{"compound": "Gd2PtGe", "space_group": "#38", "method": "DFT-r2SCAN", "net spin moment [μ_B/atom]": 0.01}
{"compound": "Bi4As2Te3", "space_group": "#164", "method": "r2SCAN+rVV10", "net spin moment [μ_B/atom]": 0.00}
{"compound": "EuPdPt", "space_group": "#63", "method": "DFT-r2SCAN", "net spin moment [μ_B/atom]": 2.33}
{"compound": "SrHgCdF6", "space_group": "#174", "method": "DFT-r2SCAN", "net spin moment [μ_B/atom]": 0.00}